Computed values

With DD-PBE0 on HSE06 geometries, we obtain for a substitutional Au impurity at the Mg site in magnesium monoxide (charge +2, spin 1/2, about D4h symmetry, nucleus: O with 1 Au at 2.02 Å and 5 Mg at 2.15 to 2.26 Å, 2.02 Å from the atom with the most spin, mean of 4 alike) an isotropic ¹⁷O hyperfine coupling a of -8.18 MHz, an axial ¹⁷O hyperfine coupling b (A∥ = a + 2b) of -5.37 MHz, a quadrupole coupling eQVzz/h of ¹⁷O of -8.85 MHz and a net spin on the atom (in its Voronoi cell) of 0.025 electrons.
With GGA-PBEsol, we obtain for atomic fluorine adsorbed on the (110) surface of cubic ruthenium monoaluminide (space group Pm-3m) (ideal unreconstructed (5 4 -1) vicinal, 10.9 Å terraces, steps running along [1-11], F decorating the step at a linear density of 1/10.3 Å⁻¹ and bonded to 1 Al and 1 Ru, all at the step edge) (remark: converged only to about 0.04 eV) a change in the work function from the clean surface's (the lower of its 2 distinct values) of 0.19 eV and a change in the work function from the clean surface's (the higher of its 2 distinct values) of 0.21 eV.
Calculations on interstitial H next to interstitial O in monoclinic HfO2 (space group P21/c) (net spin 1 μB at charge 0 and 0 μB at charge -1) with r²SCAN (remark: one charge is never the lowest (negative U); such energies were too low in their lab check) yield a vertical emission energy if radiative (electron capture at charge 0) of 2.06 eV.
With r2SCAN+rVV10, we obtain for the band of the skeletal bend at SiH bonded to two N and O (mixed with the skeletal bend at N bonded to two C, Hf and Si; one mode per cell) at the reacting site after the step Hf-O-H* + SiH(NMe2)3 → Hf-O-SiH(NMe2)2* + HNMe2 (earlier: HfCl4 binds at O-H and loses Cl as HCl, then H2O replaces the grafted group's Cl with OH, releasing HCl (three times)) on α-cristobalite SiO2(101) surface with 4.9 single silanol groups per nm² (1.6 nm² supercell) (remark: the product may have lower forms) a share of the named motion in the band of 40 %.
With r2SCAN+rVV10, we obtain for the reaction O-H* + Sn(OtBu)4 → O-Sn(OtBu)3* + tBuOH (first ligand exchange) on hydroxylated (110) face of rutile SnO2 with 4.7 terminal OH and 4.7 bridging OH per nm² (surface cell area 1.29 nm²) (remark: not checked against measurements; sensitive to the slab's thickness) a reaction energy (from the separated reactants to the separated products) of -0.56 eV, a reaction energy (from the separated reactants to the separated products, at the best site found) of -1.16 eV, a reaction energy (from the separated reactants to the adsorbed products, before desorption) of -1.34 eV and a desorption energy of the gaseous product of 0.77 eV.
With transition-state theory on RPBE with r2SCAN+rVV10's prefactor, we obtain for a Re monomer on W(100) (remark: the same calculation in r2SCAN+rVV10 missed its lab check on barriers) a rate per path of hopping in the second easiest direction (25 °C) of 5.7e-26 s⁻¹, a rate per path of hopping in the second easiest direction (100 °C) of 2.1e-18 s⁻¹, a rate per path of hopping in the second easiest direction (250 °C) of 9.3e-10 s⁻¹ and a rate per path of hopping in the second easiest direction (400 °C) of 5.7e-05 s⁻¹.
With HSE06-D3//r2SCAN+rVV10, we obtain for SF4 adsorbed on bare monoclinic ZrO2(-111) (coverage 0.75 per nm², reacted: split into SF3 (on O and Zr) and F (on Zr), 1 S-F bond opened) (remark: not checked against measurements; other products may be lower) a reactive adsorption energy from the gas (negative if exothermic) of -2.97 eV.
With r2SCAN ΔSCF on HSE06 geometries, we obtain for an added N atom (bonded to 1 Si at 1.70 Å, 2 Zn at 1.95 to 2.20 Å and 1 In at 2.13 Å; 0.3 Å into the amorphous InGaZnO4 from the interface) at an O vacancy with 2 N in place of 2 O beside it (charge 0; 1.0 Å into the amorphous InGaZnO4 from the interface) in a stack of amorphous SiO2 on amorphous InGaZnO4 (remark: atoms' shifts narrowly missed their lab check; one small model of the interface; includes a wider rearrangement of the stack) a core-level N 1s binding energy (from the valence band maximum of amorphous InGaZnO4, calibrated to one measured line) of 394.45 eV.
With r2SCAN on HSE06 geometries, we obtain for the Hf-Cl pair (Hf_Al–Cl_O) in alpha-aluminum(III) oxide (space group R-3c) (charge +1, spin 1/2, about C1 symmetry, nucleus: O with 3 Al at 1.83 to 1.95 Å and 1 Hf at 2.08 Å, 2.08 Å from the atom with the most spin) a quadrupole coupling eQVzz/h of ¹⁷O of -2.46 MHz and a net spin on the atom (in its Voronoi cell) of 0.065 electrons.
Calculations on an O atom (bonded to 3 In and 1 Zn at 2.05 to 2.24 Å) in amorphous In-Zn oxide (In:Zn = 1:2) (defect-free, quenched sample 5) with r²SCAN (remark: such values missed their lab check; a learned potential made the glass) yield a quadrupole coupling C_Q of ¹⁷O of 1.23 MHz and a field-gradient asymmetry η of 0.22.
Calculations on the transition state in the aqueous cleavage of the Zr-O bond of Zr(OSiH3)2(OH)-OSiH3 (a cluster model of a silicate of Zr) by OH⁻ (3 further explicit waters, etchant at 1 mol/L, hydrolysis; at this point: Zr-O breaks) with B3LYP-D4/C-PCM (remark: the vibrations don't confirm a saddle) yield a Zr-O distance (bond to the leaving group) of 3.402 Å and a magnitude of the imaginary frequency of 29 cm-1.
Calculations on the reaction Cu(P(CH3)3)(Cp)* → Cu(P(CH3)3)* + (Cp)* on Cu(111) with rev-vdW-DF2 (remark: this method puts whole depositions too far uphill) yield a reaction energy (each species adsorbed separately) of -0.26 eV.
With r2SCAN+rVV10, we obtain for Ta_2 cluster supported on a MoTe2 monolayer (lowest-energy non-flat-lying structure) (remark: the heaped form may be barely stable, or a saddle) a shortest Ta-Ta distance within the cluster of 2.21 Å, a shortest distance to a surface Te atom of 2.82 Å, a net Bader charge on the cluster of 0.39 e, a net Hirshfeld spin moment on the cluster of 0.3 μB and an adhesion energy against the free cluster frozen in this shape (positive if bound) of 1.80 eV.
Calculations on gaseous In(OAc)3 (name: tris(acetato)indium) with binary-encounter-Bethe (BEB) theory on G0W0 levels//ωB97X-D3(BJ) (remark: not checked against measurements) yield an electron-impact ionization rate coefficient (Maxwellian electrons, kT = 2 eV) of 3.1e-16 m³/s, an electron-impact ionization rate coefficient (Maxwellian electrons, kT = 3 eV) of 3.2e-15 m³/s, an electron-impact ionization rate coefficient (Maxwellian electrons, kT = 5 eV) of 2.5e-14 m³/s and an electron-impact ionization rate coefficient (Maxwellian electrons, kT = 10 eV) of 1.5e-13 m³/s.
With PBE0-D3(BJ)/SMD//B3LYP-D4, we obtain for the aqueous cleavage of the In-N bond of In(OH)2(H2O)-NH2 (a cluster model of InN) by acid hydrolysis with H3O⁺ (3 further explicit waters, etchant at 1 mol/L, hydrolysis) (remark: this method missed its lab check; the metal has fewer neighbors than in many solids, so may react far more easily than its film; the metal may hold too few waters; ωB97M-V's barriers on metals are below measured ones) a Gibbs energy barrier at 25 °C (largest rise from the reactants or any minimum reached first) of 55.3 kJ/mol and a log10 of the Eyring rate per bond in s⁻¹ (25 °C, 1 mol/L of etchant) of 3.1.
Calculations on Ga-substituted wurtzite Zn0.67Mg0.33O (cation-site fraction 4.17%) with compensating cation vacancies (cation-site fraction 2.08%) (fully relaxed, single Zn29Mg16Ga2O48 SQS) with GGA-PBEsol (remark: the same calculation in r2SCAN+rVV10 missed its lab check) yield an optical permittivity perpendicular to c of 4.04 and an optical permittivity along c of 4.11.
With r²SCAN, we obtain for an O atom (bonded to 1 In and 2 Ga; 3.40 Å from the defect) at an O vacancy with one H 3.6 Å away (charge -1; as H on metal; the missing O was bonded to 1 In and 2 Ga; the metals nearest to the vacant site are In at 1.5 Å, Ga at 1.7 Å, In at 2.5 Å, Ga at 3.0 Å and Ga at 3.3 Å) in amorphous In-Ga oxide (In:Ga = 1:2) (remark: such values missed their lab check; a learned potential made the glass; metals trap two of the electrons, and in HSE06 such forms are almost never as stable as charge +1) a quadrupole coupling C_Q of ¹⁷O of 5.93 MHz and a field-gradient asymmetry η of 0.48.
With r²SCAN, we obtain for an O atom (bonded to 4 Ga at 1.87 to 2.18 Å) in amorphous In-Ga oxide (In:Ga = 1:5) (defect-free, quenched sample 8) (remark: such values missed their lab check; a learned potential made the glass) a quadrupole coupling C_Q of ¹⁷O of -2.59 MHz and a field-gradient asymmetry η of 0.66.
With r2SCAN+rVV10 on rescaled rev-vdW-DF2 geometries, we obtain for Zr in place of one Si atom in the top plane of the Co/Si-terminated CoSi2(110) surface (remark: the same calculation in rev-vdW-DF2 missed its lab check on pure metals) a substitution energy (Zr taken from solid Zr, Si returned to solid Si) of -0.29 eV and a segregation energy (from the like site 3.8 Å deep, negative if this site is favored) of -0.97 eV.
Calculations on F on O's site next to N on O's site in Si2N2O (space group Cmc21) (in its lowest form at each charge) with DD-r2SCAN (remark: not checked against measurements) yield a relaxation volume (charge +1, Fermi level at the valence band top) of 1.9 Å³ and a relaxation volume (charge +1, Fermi level at the conduction band bottom) of 12.0 Å³.
With DD-PBE0 on HSE06 geometries, we obtain for Al on Ge's site next to Hf on Ge's site in alpha-quartz GeO2 (space group P3121) (charge 0, spin 1/2, about C1 symmetry, nucleus: Hf with 4 O at 1.91 to 2.03 Å, part of the defect, 2.03 Å from the atom with the most spin) (remark: HSE06, which gave the structure, may spread the hole too far) a net spin on the atom (in its Voronoi cell) of -0.005 electrons.
With harmonic transition-state theory on RPBE//rev-vdW-DF2, we obtain for the reaction N2H4* → NH2NH* + H* on Rh(111) precovered with 1.9 (EtCp) per nm² (1.57 nm² cell) (remark: any barrier to entering the layer is left out) a log10 of the reaction probability per collision from the gas (300 °C, if the layer doesn't block it) of -7.6.
With HSE06 on r2SCAN geometries, we obtain for an O atom (bonded to 2 In, 1 Ga and 1 Zn at 1.94 to 2.16 Å) in amorphous indium gallium zinc oxide with an atomic ratio of In:Ga:Zn = 1:4:1 (quenched, defect-free, sample ID 4) (remark: such values missed their lab check; a learned potential made the glass) a quadrupole coupling C_Q of ¹⁷O of 2.14 MHz.
With ωB97M-V//ωB97X-D3(BJ), we obtain for the gas-phase ion-pair formation e⁻ + SbMe2(OiPr) → SbMe2⁻ + OiPr⁺ (rearranged) + e⁻ (remark: not checked against measurements) a thermochemical threshold energy at 0 K of 7.73 eV.